{"formula": "cubic LiCrTe2", "sg": "No. 227", "xc": "r2SCAN+rVV10", "density ρ [g/cm^3]": 5.62, "signed distance to the hull of all other phases (positive above) [meV per atom]": 35, "cohesive energy Ec [eV/atom]": 3.30}